At the r2SCAN level, a substitutional selenium impurity at the oxygen site (Se_O) (site 1 of 3) in a sheet of AsO2 (arsenic dioxide) (1 in 16) shows a cell length a of 5.025 Å, a lattice parameter b of 7.881 Å, a height difference Δz between the highest and lowest atoms of 5.694 Å, an average bond length at the dopant site (2 nearest neighbors) of 2.380 Å and a ΔA_atom/A_atom of 2.948 %. At the r2SCAN level, Si substituting for As (site 2 of 6) in In6AlAs6Sb (Cm) (1 in 18) shows a cell length a of 7.455 Å, a lattice parameter b of 4.303 Å, a unit-cell parameter c of 24.98 Å, an average bond length at the dopant site (4 nearest neighbors) of 2.568 Å and a ΔV/V (per-atom volumes) of -0.484 %.